When a regular As-As bond with added H and F near the interface of Al2O3 on As-terminated In0.5Ga0.5As(001) (1.2 Å into the In0.5Ga0.5As from interface 1, the upper As-terminated (001) face of In0.5Ga0.5As against Al2O3) is calculated with HISS (remark: one site in one model; shallow levels aren't counted; includes a wider rearrangement of the stack), the lowest-energy charge state over the entire In0.5Ga0.5As bandgap is 0.00 e.
When the reaction O-MoCl4* + H2O2 → O-MoCl3(OOH)* + HCl (co-reactant's ligand exchange; following O-H* + MoCl5 → O-MoCl4* + HCl; the grafted Mo is bonded to one O of the surface) on α-cristobalite SiO2(101) surface with a single-silanol density of 4.9 nm⁻² (slab model with a 1.63 nm² lateral cell) is calculated with HSE06-D3(BJ)//r²SCAN+rVV10 (remark: r2SCAN+rVV10 missed its lab check on barriers; a lower path may exist; the saddle may be that of another motion), the Ea (relative to the adsorbed state) is 0.96 eV and the ETS relative to separated reactants is 0.03 eV.
When the aqueous cleavage of the Sc-O bond of Sc(OH)2(H2O)-OSc(OH)2(H2O) (a cluster model of Sc2O3) by HF2⁻ (3 further explicit waters, etchant at 1 mol/L, a path on which the metal first binds the new group) is calculated with PBE0-D3(BJ)/SMD//B3LYP-D4 (remark: this method missed its lab check; includes the metal's uptake of water; the metal may hold too few waters; forms with a further bridge, which can be much lower, were left out), the G_rel of the product complex (25 °C, reference: infinitely separated reactants) is -91.0 kJ/mol.
When a hydroxyl's O at interstitial H (charge +1) in reduced-density amorphous InGaZnO4 (ρ = 4.75 g cm⁻³) is calculated with LAK with a full core hole on r²SCAN geometries (remark: such values missed their lab check; a learned potential made the glass; some sites aren't minima in HSE06; some sites include a lasting rearrangement of the glass), the chemical shift of the O K-edge NEXAFS onset from the same atom's defect-free value, mean across the 3 sites with 2 In and 1 Ga in the first coordination shell is 1.89 eV, the O K-edge NEXAFS onset shift from the defect-free reference at the same atom, averaged over 3 sites with 3 In nearest neighbors is 2.30 eV, the chemical shift of the O K-edge NEXAFS onset from the same atom's defect-free value, mean across the 3 sites with 1 In and 1 Ga in the first coordination shell is 1.83 eV, the site-matched ΔE0 of the O K edge onset relative to the pristine host, averaged over 4 sites bonded to 1 In, 1 Ga and 1 Zn is 2.01 eV and the chemical shift of the O K-edge NEXAFS onset from the same atom's defect-free value, mean across the 7 sites with 1 In and 2 Zn in the first coordination shell is 1.98 eV.
When a Ge dangling bond (backed by two Si and one Ge) near the interface of SiO2 on relaxed Si0.25Ge0.75(001) (1.4 Å into the Si0.25Ge0.75 from interface 1, total charge 0, reaction: Ge• + HCl → Ge-Cl + H) is calculated with HSE06 + transition-state theory with a kT/h prefactor (remark: one path at one site in one model; the released atom ends up bonded, not free; not checked against measurements), the log10 of the forward rate constant (s⁻¹) from the ZPE-corrected barrier at 125 °C is 3.4, the log10 of the forward rate constant (s⁻¹) from the ZPE-corrected barrier at 400 °C is 7.5, the common logarithm of the zero-point-corrected back-reaction rate in s⁻¹ at 125 °C is 0.8 and the common logarithm of the zero-point-corrected back-reaction rate in s⁻¹ at 400 °C is 6.0.
When an F atom (in F3S; bonded to S; one of 3 alike) of reacted SF4 (split into F3S (on Ru) and F (on Ru)) on Ru(0001) with one hcp-bound O atom per four top-layer Ru atoms (2×2 periodicity) (adsorbed at a surface density of 0.99 × 10¹⁴ per cm²) is calculated with RPBE ΔSCF on r²SCAN+rVV10 geometries (remark: not checked against measurements; other products may be lower), the ΔEB(F 1s) + Φ(adsorbate-free surface), relative to the average over 4 F bonded to S in gaseous SF4 is -2.70 eV.
When fcc Ir Σ9 (114)[1-10] symmetrical tilt grain boundary with Mg impurity (solute on the Ir site 0.6 Å away from the interface plane, boundary area of 1.25 nm² per solute atom) is calculated with DFT (r2SCAN) (remark: this method missed its lab check), the solute binding energy relative to a substitutional site in bulk Ir, negative if bound is -0.48 eV.
When the F-Zn pair (F_i–Zn_In) in bixbyite In2O3 (charge -1, spin 1/2, on the In site with 6 O at a mean 2.18 Å, about C1 symmetry, nucleus: In with 6 O at 2.11 to 2.24 Å, 3.53 Å from the atom with the most spin) is calculated with r²SCAN on HSE06 geometries, the quadrupolar coupling constant CQ of ¹¹⁵In is 121 MHz and the N↑ − N↓ in the atom's Voronoi cell is -0.002 electrons.
We ran r²SCAN+rVV10 on free-standing wz-ZnO(0001) (bulk space group P6_3mc, thickness of 6 cation layers) (2×2 supercell, 3 Cl⁻ adsorbed on the positive surface and as many H⁺ on the negative surface per 36 Å² cell) (remark: not checked against measurements; unsure, as the film's gap is nearly or fully closed in r2SCAN+rVV10; sensitive to the arrangement of H) and found that its vacuum level difference between the polar faces (positive minus negative) is 5.87 eV.
We ran G0W0@ωB97X-D3(BJ)//ωB97X-D3(BJ) on gaseous FeCpH(CO)2 (name: dicarbonyl(cyclopentadienyl)hydridoiron) (remark: not checked against measurements) and found that its vertical ionization energy from occupied level 13 (counted from the HOMO, degenerate levels as one) is 18.1 eV, its vertical ionization energy from occupied level 14 (counted from the HOMO, degenerate levels as one) is 18.4 eV, its vertical ionization energy from occupied level 15 (counted from the HOMO, degenerate levels as one) is 18.5 eV, its vertical ionization energy from occupied level 16 (counted from the HOMO, degenerate levels as one) is 18.8 eV, its vertical ionization energy from occupied level 17 (counted from the HOMO, degenerate levels as one) is 23.1 eV and its vertical ionization energy from occupied level 18 (counted from the HOMO, degenerate levels as one) is 27.6 eV.
When the reaction Nb-O + HBr → Nb-Br + H-O of one molecule with one Nb-O bond in non-crystalline Nb2O5 (product structure from scission of a representative 1.94 Å bond in a 166° Nb–O–Nb bridge, target Nb originally bound to 7 O, departing O to 2 Nb) is calculated with r²SCAN+rVV10 (remark: a learned potential made the glass; other bonds change too; the attacked bond doesn't fully break), the Bader charge on the attacked Nb atom is 2.78 e, the Bader charge of the leaving oxygen is -1.26 e, the atoms-in-molecules (AIM) net charge of the molecule's bromine is -0.46 e and the Bader effective charge of the H atom that undergoes transfer is 0.65 e.
We ran RPBE on rescaled r²SCAN geometries (VASP) on Hf substituting for Ag at the (111) coherent twin boundary in Ag in Fm-3m (relative to the bulk site) (remark: not checked against measurements) and found that its site energy at 0.0 Å from the fault center (hexagonal stacking) is 0.017 eV and its site energy at 2.4 Å from the fault center (cubic stacking) is -0.003 eV.